Simulation summary

crystal, space group, case, measured, theory, remark, result
Sc2ZnGa, Fm-3m, -, -, HSE06, -, density of states within about 0.2 eV of the Fermi level 0.454 states/eV per atom; mean Fermi velocity 4.597 10⁵ m/s
CdHgZn2Se4, P-42m, "Cd_i^{0}, 32-atom cell, from the pure elements", -, PBEsol, -, formation energy 1.4 eV
ordered Mg0.75Zn0.25O, Imm2, "Ga_Zn, 1 in 4", -, HSE06, doubtful: it includes the strain energy of another functional's geometry, substitution energy 1.2 eV
A15 Ta3Au, Pm-3n, "Ti substituting for Au, 1 in 8", -, HSE06, -, density of states within about 0.4 eV of the Fermi level 0.759 states/eV per atom
CsAgRuBr3Cl3, P1, -, -, PBEsol, -, formation energy -0.8 eV per atom
HfZr2Ti3N6, P2/m, "C_i^{0}, 24-atom cell", -, r2SCAN, -, largest shift of a host atom 0.743 Å
CaCuF5, C2/c, "O substituting for F (site 1 of 3), 5% O", -, HSE06, "not the ground state; doubtful: the run may have ended in a false, metastable or unconverged electronic or spin state", calculated widest gap near the Fermi level 1.226 eV; calculated gap between filled and empty levels 1.226 eV; net spin moment of the cell 7 μB; largest spin moment on one atom 1.329 μB
KRhF6, R-3m, "(11-20) facet, 3.8 Å film", -, TASK, -, net magnetic moment 0.2 μB per atom
orthorhombic ZnGeN2, Pna21, "(010) facet, 16.0 Å film", "ZnGeN2 (Pna21): band gap 3.4 eV (vapor-liquid-solid grown, photoluminescence)", HSE06, -, calculated band gap 3.0 eV
Mg5Y, R32, "(10-10) facet, 4.8 Å film", -, PBEsol, -, work function 3.6 eV
LiCa4Sc3, Cmmm, -, -, r2SCAN, -, calculated band gap 0.0 eV
Cd5Zn2Se7, R3m, "Bi_Se (site 3 of 7), 1 in 21", -, r2SCAN, -, net spin moment of the cell 1 μB; largest spin moment on one atom 0.249 μB
In5AlP5Sb, P3m1, "v_Al^{0}, 48-atom cell", -, LDA, "doubtful: the moment doesn't fit the electron count, so bands are partly filled on this k-mesh", net spin moment of the cell 1.444 μB; largest spin moment on one atom 0.555 μB
Nb14VPt, P4/mmm, "Pt_Nb^{0} (site 2 of 5), 32-atom cell, from the pure elements", -, PBEsol, -, formation energy -1.4 eV
Y3Sc2InN6, P2/m, "Sc_Y^{0} (site 1 of 2), 24-atom cell", -, sX-LDA, -, calculated widest gap near the Fermi level 1.140 eV; calculated gap between filled and empty levels 1.140 eV
Al2BAs3, -, "thin (010)-oriented layer, about 11 Å thick (on the ordered crystal's own axes), with Sb for the outermost As", -, r²SCAN+D3(BJ), -, work function 3.9 eV